| Formula | Symmetry | Case | Method | Remark | Top optical phonon [cm-1] |
|---|---|---|---|---|---|
| Ag1 Al9 Mo1 W1 | P312 | - | MACE-MPA-0 (machine-learned potential) | without LO-TO splitting | 313 |
| Al2 Na2 O1 Se3 | C2 | - | r2SCAN | without LO-TO splitting | 789 |
| Cr1 Cu5 | Cmmm | - | PBEsol | not the ground state; without LO-TO splitting | 269 |
| YAgS2 | P3m1 | - | PET-OMAD-S (machine-learned potential) | without LO-TO splitting | 317 |
| NiCu2Si | I4/mmm | - | MACE-MPA-0 (machine-learned potential) | without LO-TO splitting | 266 |
| As1 Mg4 P2 Rb1 | P4/mmm | +3.6% [100] uniaxial strain, lateral dimensions fixed | PET-OMat-S+D3(BJ) (machine-learned potential) | without LO-TO splitting | 358 |
| WTaPd4 | P4/mmm | - | EAM (force field) | doubtful: it relaxed to a cell whose proportions differ from the given one's by over 8%; without LO-TO splitting | 184 |
| Sb2S3 | P21/c | +0.8% biaxial strain in the (010) plane | rVV10 | without LO-TO splitting | 319 |
| S4 Te3 Zn7 | R3m | - | Stillinger-Weber (force field) | without LO-TO splitting | 440 |
| SrTbZn2Ga2 | P-3m1 | - | PET-OMat-S (machine-learned potential) | without LO-TO splitting | 189 |
| Ti2AlC | R-3m | - | PET-OMat-S (machine-learned potential) | without LO-TO splitting | 652 |
| Mo4 Nb1 Ti1 | Cmm2 | - | PBEsol | without LO-TO splitting | 258 |
| Mg3 Se2 Te1 | Imm2 | - | PBEsol | without LO-TO splitting | 289 |
| Ir1 Pt1 | Pmma | at the lattice parameters of CoPt | HSEsol | without LO-TO splitting | 224 |
| Cl1 K2 O1 Rb1 | P4/mbm | - | r2SCAN | without LO-TO splitting | 298 |
| ordered Cd0.25Mg0.75O | R-3m | - | r2SCAN | without LO-TO splitting | 640 |